First-principles data

According to rev-vdW-DF2//r2SCAN+rVV10, the reaction H2(g) + Cl* → H* + HCl(g) (exchange with a surface group; the two bonds swap partners) at a surface Si atom on Cl/Si(001)-(2×1) (2.36 nm² cell) (remark: not checked against measurements) has an activation barrier relative to the adsorbed state of 1.94 eV, an apparent activation energy (TS relative to the separated reactants) of 1.90 eV and a reverse reaction barrier relative to the adsorbed product state of 1.26 eV.